First-principles data

a monoclinic Ga2O3(100)/cubic InAs(100) junction was studied in r2SCAN+rVV10 with HSE06 band edges, where its valence band offset (Ga2O3 relative to InAs) equals -3.15 eV and its conduction band offset (Ga2O3 relative to InAs) equals 0.72 eV.
Within r2SCAN+rVV10, a tetragonal AgAlSe2(110)/tetragonal CdGeAs2(110) junction, coincidence cell 3 (remark: this method missed its lab check) is found to have a valence band offset (AgAlSe2 relative to CdGeAs2) of -0.87 eV and a conduction band offset (AgAlSe2 relative to CdGeAs2) of 0.78 eV.
Within r2SCAN+rVV10 with HSE06 band edges, a cubic Xe(100)/tetragonal HgCdTe2(001) [zincblende (100)] junction is found to have a valence band offset (Xe relative to HgCdTe2) of -2.97 eV and a conduction band offset (Xe relative to HgCdTe2) of 3.56 eV.
Within r2SCAN+rVV10 with HSE06 band edges, a half-Heusler TmNiSb(110)/cubic FeSi(110) junction (remark: 4f levels left out) is found to have a valence band offset (TmNiSb relative to FeSi) of 0.26 eV and a conduction band offset (TmNiSb relative to FeSi) of -0.82 eV.
Within r2SCAN+rVV10 with dielectric-dependent hybrid r2SCAN band edges, a tetragonal CuGaTe2(110)/tetragonal InGaAs2(100) [zincblende (110)] junction (remark: not checked against measurements) is found to have a valence band offset (CuGaTe2 relative to InGaAs2) of 0.24 eV and a conduction band offset (CuGaTe2 relative to InGaAs2) of 0.79 eV.
Within r2SCAN+rVV10 with HSE06 band edges, an orthorhombic Sc2S3(001)/tetragonal InGaAs2(100) [zincblende (110)] junction is found to have a valence band offset (Sc2S3 relative to InGaAs2) of -1.22 eV and a conduction band offset (Sc2S3 relative to InGaAs2) of 0.15 eV.
Within r2SCAN+rVV10 with HSE06 band edges, a cubic GeTe(100)/tetragonal HgCdTe2(001) [zincblende (100)] junction is found to have a valence band offset (GeTe relative to HgCdTe2) of 0.73 eV and a conduction band offset (GeTe relative to HgCdTe2) of 0.58 eV.
R-3 CaSnF6(01-12) on Immm CsS(011) was studied in r2SCAN+rVV10 with HSE06 band edges, where its valence band offset (CaSnF6 relative to CsS) equals -6.58 eV and its conduction band offset (CaSnF6 relative to CsS) equals -1.31 eV.
a tetragonal La2O2Te(103)/cubic CdS(110) junction was studied in r2SCAN+rVV10 with HSE06 band edges, where its valence band offset (La2O2Te relative to CdS) equals 1.10 eV and its conduction band offset (La2O2Te relative to CdS) equals 1.61 eV.
a trigonal Mg3Sb2(0001)/orthorhombic GeSe(100) junction was studied in r2SCAN+rVV10 with HSE06 band edges, where its valence band offset (Mg3Sb2 relative to GeSe) equals 1.01 eV and its conduction band offset (Mg3Sb2 relative to GeSe) equals 0.20 eV.
a cubic Mg3NF3(100)/B3 AlSb(110) junction was studied in r2SCAN+rVV10 with HSE06 band edges, where its valence band offset (Mg3NF3 relative to AlSb) equals -3.03 eV and its conduction band offset (Mg3NF3 relative to AlSb) equals 0.90 eV.
Within r2SCAN+rVV10 with HSE06 band edges, an orthorhombic NiFe2O4(100) [spinel (110)]/cubic CoAl2O4(110) junction is found to have a valence band offset (NiFe2O4 relative to CoAl2O4) of 0.00 eV and a conduction band offset (NiFe2O4 relative to CoAl2O4) of -2.57 eV.
an orthorhombic InOF(101)/cubic RbMnF3(110) junction was studied in r2SCAN+rVV10 with HSE06 band edges, where its valence band offset (InOF relative to RbMnF3) equals -1.67 eV and its conduction band offset (InOF relative to RbMnF3) equals -4.01 eV.
Within r2SCAN+rVV10 with HSE06 band edges, an α-Bi2Ti4O11(100)/cubic AlP(100) junction is found to have a valence band offset (Bi2Ti4O11 relative to AlP) of -1.75 eV and a conduction band offset (Bi2Ti4O11 relative to AlP) of -0.46 eV.
an orthorhombic Pb3O4(100)/SiO2(001) [I-42d] junction was studied in r2SCAN+rVV10 with HSE06 band edges, where its valence band offset (Pb3O4 relative to SiO2) equals 2.27 eV and its conduction band offset (Pb3O4 relative to SiO2) equals -3.82 eV.
Within r2SCAN+rVV10 with HSE06 band edges, a wurtzite-stannite Cu2MgSiS4(010)/tetragonal BaSe3(100) junction is found to have a valence band offset (Cu2MgSiS4 relative to BaSe3) of 0.10 eV and a conduction band offset (Cu2MgSiS4 relative to BaSe3) of 1.35 eV.
an orthorhombic Ag2BaSnSe4(010)/monoclinic As2Te3(001) junction was studied in r2SCAN+rVV10 with HSE06 band edges, where its valence band offset (Ag2BaSnSe4 relative to As2Te3) equals -0.15 eV and its conduction band offset (Ag2BaSnSe4 relative to As2Te3) equals 0.06 eV.
I-42d MgSiAs2(110) on I-42d MgGeP2(110) was studied in hybrid DFT (HSE06) (remark: not checked against measurements), where its valence band offset (MgSiAs2 relative to MgGeP2) equals 0.37 eV and its conduction band offset (MgSiAs2 relative to MgGeP2) equals 0.04 eV.
P-4m2 InGaSb2(100) [zincblende (110)] on I-42d CuInTe2(110) was studied in hybrid DFT (HSE06) (remark: not checked against measurements), where its valence band offset (InGaSb2 relative to CuInTe2) equals 0.40 eV and its conduction band offset (InGaSb2 relative to CuInTe2) equals -0.32 eV.
Within hybrid DFT (HSE06), a tetragonal AgInS2(110)/tetragonal ZnGeAs2(110) junction (remark: not checked against measurements) is found to have a valence band offset (AgInS2 relative to ZnGeAs2) of -0.98 eV and a conduction band offset (AgInS2 relative to ZnGeAs2) of -0.57 eV.
Within r2SCAN+rVV10 with HSE06 band edges, I-42d CuAlTe2(001) on F-43m GaSb(100), fit 2 (remark: not checked against measurements) is found to have a valence band offset (CuAlTe2 relative to GaSb) of -0.39 eV and a conduction band offset (CuAlTe2 relative to GaSb) of 1.11 eV.
Within r2SCAN+rVV10 with HSE06 band edges, Pnma SrCaSn(001) on P42/mnm GeO2(101) is found to have a valence band offset (SrCaSn relative to GeO2) of 3.40 eV and a conduction band offset (SrCaSn relative to GeO2) of 0.27 eV.
Pnma Sb2Se3(100) on Fm-3m Mg2Ge(111) was studied in r2SCAN+rVV10 with HSE06 band edges, where its valence band offset (Sb2Se3 relative to Mg2Ge) equals -1.04 eV and its conduction band offset (Sb2Se3 relative to Mg2Ge) equals -0.12 eV.
an orthorhombic Ba2ZnSb2(010)/orthorhombic Si2CN4(100) junction was studied in r2SCAN+rVV10 with HSE06 band edges, where its valence band offset (Ba2ZnSb2 relative to Si2CN4) equals 3.35 eV and its conduction band offset (Ba2ZnSb2 relative to Si2CN4) equals -1.80 eV.